First-principles data

Task: estimate the r2SCAN result for BaScS2F (space group P4/mmm) (at 300 K).
Answer: median mean free path of heat-carrying phonons 5.8 nm, median speed of heat-carrying phonons 3.1 km/s and median lifetime of the phonons responsible for heat conduction 1.8 ps

Q: What does r2SCAN+U give for tetragonal Sr2MnTiO6 (space group P4/mmm) (temp. 300 K)?
A: The median mean free path of heat-carrying phonons is 4.3 nm, the median speed of heat-carrying phonons is 4.1 km/s and the median lifetime of the phonons responsible for heat conduction is 1.1 ps.

Q: What does r2SCAN+rVV10 give for α-PtO2 (space group P-3m1) (at 600 K)?
A: The median mean free path of heat-carrying phonons is 140 nm, the median speed of heat-carrying phonons is 4.0 km/s and the median lifetime of the phonons responsible for heat conduction is 27 ps.

Q: What does r2SCAN give for hexagonal La2Si3O9 (space group P6_3/m) (temp. 600 K)?
A: The median mean free path of heat-carrying phonons is 4.6 nm, the median speed of heat-carrying phonons is 2.2 km/s and the median lifetime of the phonons responsible for heat conduction is 2.3 ps.

Task: estimate the r2SCAN result for triclinic SrSiO3 (space group P-1) (temp. 300 K).
Answer: median mean free path of heat-carrying phonons 32 nm, median speed of heat-carrying phonons 2.7 km/s and median lifetime of the phonons responsible for heat conduction 10 ps

Task: estimate the r2SCAN result for kagome Fe3Sn2 (space group R-3m) (temp. 600 K).
Answer: median mean free path of heat-carrying phonons 2.2 nm, median speed of heat-carrying phonons 1.8 km/s and median lifetime of the phonons responsible for heat conduction 1.2 ps

Q: What does r2SCAN give for zinc-blende BeS (space group F-43m) (at 300 K)?
A: The median mean free path of heat-carrying phonons is 150 nm, the median speed of heat-carrying phonons is 4.9 km/s and the median lifetime of the phonons responsible for heat conduction is 28 ps.

Q: What does r2SCAN give for YbBi2O4Br (space group P4/mmm) (at 600 K)?
A: The median mean free path of heat-carrying phonons is 13 nm, the median speed of heat-carrying phonons is 2.1 km/s and the median lifetime of the phonons responsible for heat conduction is 6.4 ps.

Task: estimate the r2SCAN+U result for monoclinic KCrV2O7 (space group P2/c) (temp. 300 K).
Answer: median mean free path of heat-carrying phonons 19 nm, median speed of heat-carrying phonons 3.0 km/s and median lifetime of the phonons responsible for heat conduction 5.7 ps

Q: What does r2SCAN+U give for monoclinic MnP2O6 (space group C2/c) (temp. 600 K)?
A: The median mean free path of heat-carrying phonons is 2.0 nm, the median speed of heat-carrying phonons is 2.9 km/s and the median lifetime of the phonons responsible for heat conduction is 0.61 ps.

Q: What does r2SCAN give for tetragonal Ni3P (temp. 300 K)?
A: The median mean free path of heat-carrying phonons is 22 nm, the median speed of heat-carrying phonons is 2.6 km/s and the median lifetime of the phonons responsible for heat conduction is 6.6 ps.

Task: estimate the r2SCAN result for monoclinic BaCu2(AsO4)2 (space group P2_1/c) (temp. 300 K).
Answer: median mean free path of heat-carrying phonons 7.2 nm, median speed of heat-carrying phonons 2.1 km/s and median lifetime of the phonons responsible for heat conduction 3.2 ps

Task: estimate the r2SCAN result for triclinic RbH3P2O6 (space group P-1) (temp. 300 K).
Answer: median mean free path of heat-carrying phonons 2.8 nm, median speed of heat-carrying phonons 1.7 km/s and median lifetime of the phonons responsible for heat conduction 1.9 ps

Task: estimate the r2SCAN result for zincblende BeTe (temp. 600 K).
Answer: median mean free path of heat-carrying phonons 81 nm, median speed of heat-carrying phonons 2.4 km/s and median lifetime of the phonons responsible for heat conduction 31 ps

Task: estimate the r2SCAN+U result for trigonal NiSbAsO6 (space group P-31c) (temp. 600 K).
Answer: median mean free path of heat-carrying phonons 26 nm, median speed of heat-carrying phonons 3.6 km/s and median lifetime of the phonons responsible for heat conduction 5.9 ps

Task: estimate the r2SCAN+rVV10 result for K2SnAs2S6 (space group P-3) (at 600 K).
Answer: median mean free path of heat-carrying phonons 6.6 nm, median speed of heat-carrying phonons 2.1 km/s and median lifetime of the phonons responsible for heat conduction 2.8 ps

Task: estimate the r2SCAN result for rhombohedral MgO (space group R-3m) (temp. 600 K).
Answer: median mean free path of heat-carrying phonons 4.7 nm, median speed of heat-carrying phonons 4.7 km/s and median lifetime of the phonons responsible for heat conduction 1.0 ps

Task: estimate the r2SCAN+U result for tetragonal Mg14NiVO16 (space group P4/mmm) (temp. 600 K).
Answer: median mean free path of heat-carrying phonons 78 nm, median speed of heat-carrying phonons 5.9 km/s and median lifetime of the phonons responsible for heat conduction 14 ps

Task: estimate the r2SCAN+rVV10 result for rhombohedral Ge2Se3 (space group R-3m) (temp. 600 K).
Answer: median mean free path of heat-carrying phonons 4.5 nm, median speed of heat-carrying phonons 2.1 km/s and median lifetime of the phonons responsible for heat conduction 2.2 ps

Q: What does r2SCAN give for monoclinic CuNb(PO4)2 (space group P2_1/m) (temp. 600 K)?
A: The median mean free path of heat-carrying phonons is 12 nm, the median speed of heat-carrying phonons is 2.6 km/s and the median lifetime of the phonons responsible for heat conduction is 4.0 ps.

Q: What does r2SCAN give for tetragonal Pd4Se (space group P-42_1c) (temp. 300 K)?
A: The median mean free path of heat-carrying phonons is 11 nm, the median speed of heat-carrying phonons is 1.7 km/s and the median lifetime of the phonons responsible for heat conduction is 5.5 ps.

Q: What does r2SCAN+U give for trigonal LiMnVF6 (space group P321) (temp. 300 K)?
A: The median mean free path of heat-carrying phonons is 21 nm, the median speed of heat-carrying phonons is 3.0 km/s and the median lifetime of the phonons responsible for heat conduction is 6.1 ps.

Task: estimate the r2SCAN result for cubic Na4Ga3Si3O12Cl (space group P-43n) (temp. 300 K).
Answer: median mean free path of heat-carrying phonons 84 nm, median speed of heat-carrying phonons 2.7 km/s and median lifetime of the phonons responsible for heat conduction 23 ps

Q: What does r2SCAN+U give for columbite CoNb2O6 (temp. 300 K)?
A: The median mean free path of heat-carrying phonons is 34 nm, the median speed of heat-carrying phonons is 3.2 km/s and the median lifetime of the phonons responsible for heat conduction is 8.3 ps.